Computed values

| Compound | Symmetry | Theory | Result |
|---|---|---|---|
| Mg3CuAl3Si2 | P-62m, hexagonal | r²SCAN | average net Bader charge per Mg atom 1.61 e; average net Bader charge per Cu atom -2.90 e; average net Bader charge per Al atom 1.23 e; average net Bader charge per Si atom -2.81 e |
| RbAc(SeO3)2 | Cc | r²SCAN | average net Bader charge per Rb atom 0.89 e; average net Bader charge per Ac atom 2.40 e; average net Bader charge per Se atom 2.00 e; average net Bader charge per O atom -1.22 e |